DFT results

| Formula | Symmetry | System | experiment | Theory | Remark | Formation energy per atom [eV atom⁻¹] |
|---|---|---|---|---|---|---|
| CdTi2Si | R-3m | - | - | r2SCAN | - | -0.11 |
| LiSmTe2 | R-3m | - | - | r2SCAN | - | -1.44 |
| Ba4Sr6PdPt | Pmmn | 2 + 2 superlattice | - | PBEsol | - | -0.25 |
| ordered TiTa0.5Nb0.5 | P21/m | 2 + 2 superlattice | - | HSE06 | doubtful: it includes the strain energy of another functional's geometry | 0.08 |
| lanthanum sulfide (La2S3) | P21/m | - | La2S3 (phase not stated): formation enthalpy = -1180 kJ/mol, or -2.446 eV/atom (298 K, solution calorimetry) | PBEsol+D3(BJ) | doubtful: it includes the strain energy of another functional's geometry | -2.28 |
| RbScSeS | Pc | 2 + 2 superlattice | - | r2SCAN | - | -1.93 |
| Mo2RuPtSi2 | P21/c | 2 + 2 superlattice | - | PBEsol | - | -0.50 |
| Ni3Bi | Pm-3m | - | - | RPA@PBEsol | doubtful: it includes the strain energy of another functional's geometry | 0.14 |